First-principles data

Al₄Cu₃AgLa₂ (space group P4̄m2, tetragonal), neutral La_Al (site 1 of 3), 30 atoms per supercell, pure elements as reference
functional: WC
remark: doubtful: it includes the strain energy of another functional's geometry
defect formation energy: 1.6 eV

Ge7C (space group Imm2), neutral Ge vacancy (site 1 of 7), 32-atom cell
functional: DFT-r2SCAN
remark: doubtful: the result may have an error that comes from the set-up or the analysis
mean outward shift of the defect site's first shell of neighbours: 0.332 Å

Zr3Cr8Al (space group P3m1)
functional: r2SCAN+SOC
density of states within about 0.4 eV of the Fermi level: 0.942 states/eV per atom

epsilon-In₂S₃, Cr_In, 1 out of 12
functional: DFT-r2SCAN
lattice constant a: 6.557 Å
lattice constant c: 17.61 Å
mean distance from the doped site to its 6 nearest neighbours: 2.462 Å
change in volume per atom: -2.088 %

HfZrSe10 (space group Amm2)
functional: rVV10
energy of formation: -0.6 eV per atom

CuPd₃SrB (space group P6/mmm, hexagonal), neutral Va_Cu, 36-atom simulation cell
functional: DFT-HSE06
density of states within about 0.4 eV of the Fermi level: 0.240 states/eV per atom

Pd2NiAu (space group P4/mmm)
functional: EAM (force field)
elastic constant C44: 64.76 GPa
Poisson's ratio (Hill average): 0.386
longitudinal speed of sound in a polycrystal: 4.071 km/s
transverse speed of sound in a polycrystal: 1.751 km/s
elastic Debye temperature: 241.3 K

Co3Si (space group P63/mmc), Rh substituting for Co, 1 in 18
functional: BLYP
remark: doubtful: it includes the strain energy of another functional's geometry
substitution energy: 0.0 eV

AlInPSb (space group P3m1, trigonal)
functional: DFT-HSE06
lattice constant a: 4.241 Å
lattice constant c: 14.02 Å
density: 4.477 g/cm³
mean distance to the nearest neighbour: 2.540 Å
shortest distance between two atoms: 2.376 Å

Zr₂O (space group P3̄m1, trigonal)
functional: DFT-HSE06
remark: doubtful: it includes the strain energy of another functional's geometry
energy of formation: -1.8 eV per atom

Mg7CuO8 (space group P4/mmm), neutral Mg vacancy (site 1 of 4), 32-atom cell
functional: TM
remark: doubtful: a missing or small moment may come from starting with too little spin, or none
density of states within about 0.4 eV of the Fermi level: 0.052 states/eV per atom

Ga₂In₂Sr₃BaO₁₀ (space group P1, triclinic)
functional: DFT-PBEsol
energy of formation: -2.3 eV per atom

Ga₃InP₂Sb₂ (space group C2, monoclinic)
functional: MS2
mean electron mass: 0.07 electron masses

In₂SrBaP₂ (space group Imma, orthorhombic)
functional: DFT-r2SCAN
density of states within about 0.4 eV of the Fermi level: 0.254 states/eV per atom
shear modulus (Hill average): 21.60 GPa
Young's modulus (Hill average): 53.71 GPa
highest zone-centre vibration of the computed cell: 330.5 cm⁻¹
energy of mixing from SrInP and BaInP in the P4/nmm structure: 13.69 meV/atom
Poisson's ratio (Hill average): 0.243

PtMn₃N (space group P4̄m2, tetragonal)
functional: r2SCAN+rVV10
density of states within about 0.4 eV of the Fermi level: 0.424 states/eV per atom
largest spin moment on one atom: 3.417 μB

Pd₂BaSb₂, film, in (100) orientation,, thickness ≈ 7 Å, Pt substituted for the outermost Pd
functional: PBEsol+DMFT
calculated band gap: 0.0 eV